DFT results

PW91 run on ordered Ta0.75Nb0.25C (Pm-3m, no. 221) (remark: doubtful: it includes the strain energy of another functional's geometry) finished: energy of mixing from TaC and NbC in the Fm-3m structure = -2.446 meV/atom